Simulation summary

When Cr3Pd7 (C2/m) is calculated with PET-OMat-S (machine-learned potential) (remark: not the ground state; without LO-TO splitting), the highest-frequency Γ mode without LO–TO splitting is 220 cm⁻¹.
When rhombohedral TiP2S6 (#146) is calculated with PET-MAD-S 1.6+D3(BJ) (machine-learned potential) (remark: without LO-TO splitting), the highest-frequency Γ mode without LO–TO splitting is 546 cm⁻¹.
We ran PBEsol on tetragonal Sc3Ru2Co (#123) (remark: without LO-TO splitting) and found that its highest-frequency Γ mode without LO–TO splitting is 301 cm⁻¹.
We ran MACE-MPA-0 (machine-learned potential) on monoclinic Ag2GeS3 (#9) (remark: without LO-TO splitting) and found that its highest-frequency Γ mode without LO–TO splitting is 379 cm⁻¹.
We ran PBEsol on orthorhombic TaNb2Mo3 (#35) (remark: without LO-TO splitting) and found that its highest-frequency Γ mode without LO–TO splitting is 249 cm⁻¹.
We ran PET-OMat-S+D3(BJ) (machine-learned potential) on rhombohedral HfTiSnS6 (#146) (remark: without LO-TO splitting) and found that its highest-frequency Γ mode without LO–TO splitting is 340 cm⁻¹.
When FrAgS (Cmcm) is calculated with PET-MAD-S 1.6 (machine-learned potential) (remark: without LO-TO splitting), the highest-frequency Γ mode without LO–TO splitting is 307 cm⁻¹.
When tetragonal RuIrCuAl (#99) is calculated with MACE-MPA-0 (machine-learned potential) (remark: without LO-TO splitting), the highest-frequency Γ mode without LO–TO splitting is 250 cm⁻¹.
We ran PET-OMat-S (machine-learned potential) on orthorhombic Ir3Zn (#44) (remark: without LO-TO splitting) and found that its highest-frequency Γ mode without LO–TO splitting is 218 cm⁻¹.
We ran SevenNet-l3i5 (machine-learned potential) on LaAuCuGa2 (P4/nmm) (remark: without LO-TO splitting) and found that its highest-frequency Γ mode without LO–TO splitting is 206 cm⁻¹.
We ran MEAM (force field) on trigonal MnFe2Ni (#156) (remark: without LO-TO splitting) and found that its highest-frequency Γ mode without LO–TO splitting is 257 cm⁻¹.
We ran PET-OMat-S (machine-learned potential) on trigonal SrRuFeO6 (#149) (remark: without LO-TO splitting) and found that its highest-frequency Γ mode without LO–TO splitting is 663 cm⁻¹.